- Ga4NbVP2O16 (I-4): hybrid DFT (HSE06) mixing energy relative to Ga2VPO8 and Ga2NbPO8 in the P-4 structure -0.166 meV atom⁻¹